Computed values

formula; symmetry; method; remark; ω_max(Γ) [cm⁻¹]
NaAlF4; #11; DFT (r2SCAN); without LO-TO splitting; 743
Na2Li4Br3Cl3; #1; DFT (r2SCAN); without LO-TO splitting; 379
Cs2CaHfO4; #11; DFT (r2SCAN); without LO-TO splitting; 757
TlScO2; #166; r2SCAN+rVV10; without LO-TO splitting; 522
ThAg2As2; #164; hybrid DFT (HSE06); without LO-TO splitting; 182
CsK2Sb; #225; r2SCAN+rVV10; without LO-TO splitting; 114
HgIn2S4 thiospinel; -; DFT (r2SCAN); without LO-TO splitting; 351
ThNCl; #129; r2SCAN+rVV10; without LO-TO splitting; 575